First-principles data

Q: What does SevenNet-l3i5 (machine-learned potential) give for As3B2Ga [P3m1]?
A: The bulk modulus is 81 GPa.

Task: estimate the DFT (PBE) result for PbSb2Ti [R3m] (-1.2% uniaxial strain along [0001]) (remark: without LO-TO splitting).
Answer: highest phonon wavenumber at q = 0 (without LO–TO splitting) 252 1/cm